DFT results

## Ge(111), with one H on each top Ge atom, etch step (*Ge)3GeI + I2(g) → (*Ge)2GeI2 + *GeI (I2 breaking the Ge-Ge back bond), 1.25 nm² cell
RPBE//r2SCAN+rVV10 results
remark: not checked against measurements
adsorption energy before reaction (negative if bound): 0.04 eV

## AlN, Y at the Al position next to a vacancy on the Al sublattice (Y(Al)–V(Al)), charge -2, spin 1/2, about Cs symmetry, nucleus: Al with 4 N at 1.86 to 1.92 Å, 1.86 Å from the atom with the most spin, mean of 2 alike
HSE06 results
quadrupole coupling eQVzz/h of ²⁷Al: 5.18 MHz
field-gradient asymmetry η: 0.15
net spin on the atom (in its Voronoi cell): 0.001 electrons
net s spin on the atom (in its PAW sphere): -0.003 electrons
net p spin on the atom (in its PAW sphere): -0.005 electrons
net d spin on the atom (in its PAW sphere): 0.004 electrons